Q: What does LAK on r2SCAN geometries give for an O vacancy (charge +1; the missing O was bonded to 2 In and 1 Zn; nearest metals Zn at 1.9 Å, In at 2.0 Å, In at 2.0 Å, Ga at 3.3 Å and Zn at 3.6 Å) in a-InGaZnO₄ model prepared by cooling at 3 K/ps (remark: not checked against measurements; a learned potential made the glass; this form is never the stable one in HSE06)?
A: The root-mean-square width of the entire electron spin resonance spectrum arising from indium, gallium and hydrogen hyperfine interactions is 184.4 mT, the overall ESR hyperfine broadening from In, Ga and H nuclei (standard deviation σ, single dominant nucleus excluded) is 122.5 mT and the spin participation ratio (as a fraction of a cell of about 170 atoms) is 0.077.